Relaxed structures from a DFT study of SiH(NMe2)3 adsorbed on bare hexagonal La2O3(0001)

They can include metastable forms and reference structures, such as a clean host or a free molecule. Learned potentials proposed many of the starting structures, and made any amorphous part.

A slab (C6H19La36N3O54Si), relaxed in r2SCAN+rVV10 with the first 45 atoms held:
119
Lattice="11.7859 0 0 -5.893 10.2069 0 0 0 31" pbc="T T F"
O 1.963 1.134 5
O 5.891 1.134 5
O 9.82 1.134 5
O -0.001 4.536 5
O 3.927 4.536 5
O 7.856 4.536 5
O -1.966 7.938 5
O 1.963 7.938 5
O 5.891 7.938 5
La -0.001 2.267 5.603
La 3.928 2.267 5.603
La 7.856 2.267 5.603
La -1.965 5.67 5.603
La 1.963 5.67 5.603
La 5.892 5.67 5.603
La -3.93 9.072 5.603
La -0.001 9.072 5.603
La 3.928 9.072 5.603
O 3.926 0 7.106
O 7.855 0 7.106
O 11.784 0 7.106
O 1.962 3.402 7.106
O 5.891 3.402 7.106
O 9.819 3.402 7.106
O -0.002 6.805 7.106
O 3.926 6.805 7.106
O 7.855 6.805 7.106
La 1.96 1.131 8.585
La 5.888 1.131 8.585
La 9.817 1.131 8.585
La -0.005 4.533 8.585
La 3.924 4.533 8.585
La 7.853 4.533 8.585
La -1.969 7.936 8.585
La 1.96 7.936 8.585
La 5.888 7.936 8.585
O -0.004 2.265 9.241
O 3.924 2.265 9.241
O 7.853 2.265 9.241
O -1.968 5.668 9.241
O 1.96 5.668 9.241
O 5.889 5.668 9.241
O -3.933 9.07 9.241
O -0.004 9.07 9.241
O 3.924 9.07 9.241
O 1.976 1.119 11.022
O 9.804 1.112 11.015
O 5.888 1.153 11.015
O 3.905 4.502 11.02
O 7.873 4.511 11.015
O -0.008 4.56 11.024
O -1.977 7.93 11.047
O 1.973 7.937 11.039
O 5.883 7.983 11.065
La 3.92 2.248 11.696
La -0.009 2.264 11.696
La 7.864 2.253 11.691
La -1.988 5.656 11.667
La 1.977 5.661 11.661
La 5.888 5.665 11.683
La -3.92 9.081 11.7
La -0.002 9.098 11.664
La 3.909 9.085 11.702
O 7.788 0.017 13.134
O 3.957 6.691 13.126
O 7.786 6.717 13.109
O -1.899 10.204 13.12
O 0 0.198 13.242
O -1.875 3.347 13.196
O 1.833 3.372 13.221
O 5.908 3.462 13.159
O 0.022 6.822 13.188
La 5.896 1.122 14.639
La 0.009 4.63 14.602
La -1.912 7.933 14.596
La 1.909 7.917 14.62
La 7.826 4.542 14.653
La 3.939 4.554 14.666
La 5.895 7.925 14.655
La 1.951 1.091 14.761
La 9.809 1.086 14.768
O 3.868 8.995 15.049
O -3.867 9 15.055
O 3.938 2.264 15.182
O 7.839 2.268 15.235
O -1.994 5.693 15.189
O 1.977 5.682 15.268
O 5.887 5.692 15.335
O -0.003 9.079 15.313
O -0.045 2.531 15.722
H 0.04 0.299 16.224
H -1.068 4.524 17.074
Si 0.002 1.729 17.185
N 10.157 1.052 17.578
N 1.675 1.175 17.569
H 4.828 9.236 17.564
H -4.655 9.327 17.599
H 0.462 5.148 17.747
H 3.659 1.82 17.796
H 2.452 3.116 17.836
H -2.943 9.711 17.793
H 9.218 2.923 17.868
C -0.398 4.478 17.939
H 3.111 9.51 17.858
H 8.17 1.52 18.064
C 2.659 2.092 18.147
C 4.119 9.892 18.064
C -3.961 10.032 18.053
C 9.177 1.905 18.253
N -0.024 3.131 18.272
H -0.973 4.938 18.756
H -4.051 9.974 19.149
H 2.659 2.059 19.244
H 4.279 9.83 19.151
H 9.333 1.938 19.339
C 0.161 2.935 19.687
H 0.379 1.884 19.906
H 0.993 3.529 20.095
H -0.738 3.208 20.264

A slab (C6H19La36N3O54Si), relaxed in r2SCAN+rVV10 with the first 45 atoms held:
119
Lattice="11.7859 0 0 -5.893 10.2069 0 0 0 31" pbc="T T F"
O 1.963 1.134 5
O 5.891 1.134 5
O 9.82 1.134 5
O -0.001 4.536 5
O 3.927 4.536 5
O 7.856 4.536 5
O -1.966 7.938 5
O 1.963 7.938 5
O 5.891 7.938 5
La -0.001 2.267 5.603
La 3.928 2.267 5.603
La 7.856 2.267 5.603
La -1.965 5.67 5.603
La 1.963 5.67 5.603
La 5.892 5.67 5.603
La -3.93 9.072 5.603
La -0.001 9.072 5.603
La 3.928 9.072 5.603
O 3.926 0 7.106
O 7.855 0 7.106
O 11.784 0 7.106
O 1.962 3.402 7.106
O 5.891 3.402 7.106
O 9.819 3.402 7.106
O -0.002 6.805 7.106
O 3.926 6.805 7.106
O 7.855 6.805 7.106
La 1.96 1.131 8.585
La 5.888 1.131 8.585
La 9.817 1.131 8.585
La -0.005 4.533 8.585
La 3.924 4.533 8.585
La 7.853 4.533 8.585
La -1.969 7.936 8.585
La 1.96 7.936 8.585
La 5.888 7.936 8.585
O -0.004 2.265 9.241
O 3.924 2.265 9.241
O 7.853 2.265 9.241
O -1.968 5.668 9.241
O 1.96 5.668 9.241
O 5.889 5.668 9.241
O -3.933 9.07 9.241
O -0.004 9.07 9.241
O 3.924 9.07 9.241
O 5.875 1.132 11.039
O 9.825 1.126 11.048
O -0.02 4.52 11.023
O 3.938 4.515 11.014
O 7.853 4.555 11.014
O -1.949 7.904 11.021
O 5.869 7.913 11.014
O 1.963 7.963 11.024
O 1.965 1.178 11.065
La -0.017 2.276 11.701
La 3.938 2.281 11.702
La 7.849 2.293 11.663
La -1.965 5.649 11.695
La 1.965 5.667 11.696
La 5.877 5.656 11.691
La -3.933 9.068 11.683
La -0.021 9.064 11.662
La 3.944 9.058 11.667
O 5.95 3.418 13.134
O 9.743 3.402 13.121
O -5.831 10.116 13.107
O -2.003 10.097 13.126
O 7.827 0.018 13.189
O 1.963 3.599 13.241
O 0.123 6.77 13.223
O 3.829 6.754 13.196
O -3.953 6.864 13.159
La 5.938 1.112 14.62
La 9.758 1.131 14.594
La 7.844 4.524 14.639
La 1.95 8.033 14.605
La 1.953 1.121 14.654
La 5.914 7.944 14.652
La -1.985 7.956 14.666
La 0.003 4.498 14.759
La 3.932 4.485 14.769
O -0.071 2.197 15.044
O 3.979 2.189 15.057
O -1.985 5.668 15.184
O 5.9 5.67 15.235
O 3.951 9.099 15.189
O 7.849 2.275 15.314
O -3.933 9.094 15.335
O -0.023 9.084 15.266
O 2.007 5.931 15.723
H 1.892 3.701 16.223
H 3.056 7.926 17.082
Si 1.95 5.128 17.185
H 2.947 2.411 17.563
H 0.646 2.543 17.594
N 3.565 4.417 17.583
N 0.265 4.609 17.562
H 1.483 8.519 17.681
H -1.057 2.973 17.77
H -1.702 5.306 17.789
H -0.461 6.57 17.819
H 4.672 2.637 17.854
H 4.537 6.268 17.895
C 2.354 7.878 17.922
C -0.034 3.266 18.042
C 3.676 3.045 18.063
H 5.562 4.843 18.065
C -0.694 5.553 18.136
C 4.563 5.244 18.264
N 2.008 6.527 18.271
H 2.88 8.372 18.75
H 0.043 3.204 19.138
H 3.515 2.985 19.15
H -0.691 5.527 19.233
H 4.413 5.264 19.352
C 1.833 6.334 19.687
H 1.625 5.282 19.908
H 0.997 6.921 20.099
H 2.732 6.614 20.259

A slab (C6H19La36N3O54Si), relaxed in r2SCAN+rVV10 with the first 45 atoms held:
119
Lattice="11.7859 0 0 -5.893 10.2069 0 0 0 31" pbc="T T F"
O 1.963 1.134 5
O 5.891 1.134 5
O 9.82 1.134 5
O -0.001 4.536 5
O 3.927 4.536 5
O 7.856 4.536 5
O -1.966 7.938 5
O 1.963 7.938 5
O 5.891 7.938 5
La -0.001 2.267 5.603
La 3.928 2.267 5.603
La 7.856 2.267 5.603
La -1.965 5.67 5.603
La 1.963 5.67 5.603
La 5.892 5.67 5.603
La -3.93 9.072 5.603
La -0.001 9.072 5.603
La 3.928 9.072 5.603
O 3.926 0 7.106
O 7.855 0 7.106
O 11.784 0 7.106
O 1.962 3.402 7.106
O 5.891 3.402 7.106
O 9.819 3.402 7.106
O -0.002 6.805 7.106
O 3.926 6.805 7.106
O 7.855 6.805 7.106
La 1.96 1.131 8.585
La 5.888 1.131 8.585
La 9.817 1.131 8.585
La -0.005 4.533 8.585
La 3.924 4.533 8.585
La 7.853 4.533 8.585
La -1.969 7.936 8.585
La 1.96 7.936 8.585
La 5.888 7.936 8.585
O -0.004 2.265 9.241
O 3.924 2.265 9.241
O 7.853 2.265 9.241
O -1.968 5.668 9.241
O 1.96 5.668 9.241
O 5.889 5.668 9.241
O -3.933 9.07 9.241
O -0.004 9.07 9.241
O 3.924 9.07 9.241
O 1.976 1.118 11.024
O 9.803 1.113 11.014
O 5.889 1.153 11.014
O 3.904 4.502 11.021
O 7.872 4.511 11.014
O -0.007 4.56 11.024
O -1.976 7.931 11.049
O 1.973 7.936 11.039
O 5.884 7.983 11.064
La 3.921 2.247 11.695
La -0.01 2.265 11.696
La 7.864 2.254 11.691
La -1.988 5.655 11.667
La 1.976 5.662 11.661
La 5.888 5.665 11.682
La -3.921 9.081 11.701
La -0.001 9.098 11.663
La 3.91 9.086 11.702
O 4 0 13.12
O 7.792 0.016 13.135
O 3.958 6.694 13.127
O 7.784 6.714 13.106
O -0.009 0.197 13.241
O -1.875 3.353 13.194
O 1.831 3.367 13.225
O 5.909 3.462 13.159
O 0.023 6.822 13.188
La 5.898 1.122 14.64
La 0.004 4.631 14.606
La -1.91 7.937 14.593
La 1.911 7.915 14.621
La 7.826 4.542 14.652
La 3.94 4.554 14.667
La 5.896 7.925 14.654
La 1.952 1.097 14.76
La 9.809 1.081 14.769
O -3.867 9.002 15.043
O 3.869 8.993 15.058
O 3.941 2.265 15.184
O 7.842 2.268 15.236
O -1.996 5.698 15.186
O 1.978 5.681 15.268
O 5.888 5.692 15.336
O 0 9.079 15.314
O -0.057 2.528 15.723
H 0.069 0.299 16.225
H -1.121 4.518 17.08
Si 0.003 1.725 17.185
N 10.18 1.004 17.585
N 1.692 1.219 17.562
H 4.919 9.208 17.561
H -4.564 9.358 17.595
H 0.451 5.117 17.676
H 3.652 1.934 17.789
H 2.401 3.188 17.815
H 3.192 9.421 17.849
H -2.865 9.802 17.77
H 9.196 2.846 17.903
C -0.418 4.474 17.919
C -3.891 10.086 18.042
H 8.179 1.415 18.064
C 2.643 2.174 18.135
C 4.185 9.837 18.062
C 9.175 1.821 18.268
N -0.067 3.125 18.27
H -0.944 4.968 18.747
H 4.345 9.775 19.148
H -3.965 10.024 19.138
H 2.639 2.15 19.232
H 9.321 1.837 19.356
C 0.107 2.933 19.687
H 0.321 1.882 19.909
H 0.939 3.525 20.101
H -0.794 3.208 20.258

A slab (C6H19La36N3O54Si), relaxed in r2SCAN+rVV10 with the first 45 atoms held:
119
Lattice="11.7859 0 0 -5.893 10.2069 0 0 0 31" pbc="T T F"
O 1.963 1.134 5
O 5.891 1.134 5
O 9.82 1.134 5
O -0.001 4.536 5
O 3.927 4.536 5
O 7.856 4.536 5
O -1.966 7.938 5
O 1.963 7.938 5
O 5.891 7.938 5
La -0.001 2.267 5.603
La 3.928 2.267 5.603
La 7.856 2.267 5.603
La -1.965 5.67 5.603
La 1.963 5.67 5.603
La 5.892 5.67 5.603
La -3.93 9.072 5.603
La -0.001 9.072 5.603
La 3.928 9.072 5.603
O 3.926 0 7.106
O 7.855 0 7.106
O 11.784 0 7.106
O 1.962 3.402 7.106
O 5.891 3.402 7.106
O 9.819 3.402 7.106
O -0.002 6.805 7.106
O 3.926 6.805 7.106
O 7.855 6.805 7.106
La 1.96 1.131 8.585
La 5.888 1.131 8.585
La 9.817 1.131 8.585
La -0.005 4.533 8.585
La 3.924 4.533 8.585
La 7.853 4.533 8.585
La -1.969 7.936 8.585
La 1.96 7.936 8.585
La 5.888 7.936 8.585
O -0.004 2.265 9.241
O 3.924 2.265 9.241
O 7.853 2.265 9.241
O -1.968 5.668 9.241
O 1.96 5.668 9.241
O 5.889 5.668 9.241
O -3.933 9.07 9.241
O -0.004 9.07 9.241
O 3.924 9.07 9.241
O 1.959 1.123 11.033
O 5.891 1.142 10.999
O 9.817 1.129 11.03
O -0.003 4.529 11.035
O 3.926 4.53 11.016
O 7.847 4.524 11.001
O 1.967 7.936 11.038
O 5.892 7.943 11.039
O -1.977 7.938 11.059
La -0.002 2.256 11.692
La 3.927 2.26 11.685
La 7.848 2.266 11.675
La -1.988 5.649 11.669
La 1.972 5.659 11.671
La 5.893 5.665 11.685
La -3.943 9.078 11.709
La 0 9.096 11.669
La 3.932 9.074 11.695
O 4.006 0.046 13.142
O 7.808 0.026 13.146
O 11.761 0.027 13.148
O 7.847 6.7 13.147
O 1.983 3.417 13.176
O 5.887 3.403 13.171
O 9.784 3.415 13.156
O 0.007 6.796 13.197
O 3.919 6.755 13.173
La 9.803 1.146 14.645
La -1.921 7.909 14.589
La 1.94 7.918 14.642
La 1.954 1.142 14.721
La 5.888 1.127 14.664
La 3.922 4.535 14.66
La 7.853 4.539 14.669
La 0.001 4.553 14.652
La 5.88 7.927 14.717
O -3.883 9.04 15.096
O -0.025 2.299 15.233
O 3.881 9.074 15.198
O 3.929 2.274 15.321
O 7.854 2.265 15.294
O -1.963 5.675 15.3
O 1.962 5.666 15.323
O 5.882 5.656 15.332
O -0.006 9.062 15.3
H 10.876 0.491 17.222
H 3.746 0.845 17.391
H -3.723 7.725 17.427
H -2.758 9.399 17.441
H 2.343 2.691 17.512
H 4.613 6.832 17.495
N 6.055 8.364 17.535
N 1.673 0.7 17.613
H 6.874 6.444 17.635
H 3.95 8.461 17.696
H 0.605 2.512 17.803
C 3.019 0.182 17.872
C 7.14 7.46 17.938
C 1.587 2.106 18.048
C 4.768 7.799 17.986
Si -5.706 10.068 17.984
H 3.261 0.143 18.943
H 7.314 7.461 19.024
H 1.764 2.214 19.126
H 4.744 7.645 19.073
H 9.543 0.641 19.169
N 11.523 0.128 19.619
C 10.166 0.406 20.034
H -4.255 9.85 20.367
H 3.818 9.759 20.557
H 10.135 1.266 20.715
C -5.267 10.05 20.725
H 6.191 9.173 21.303
H 0.68 0.693 21.419
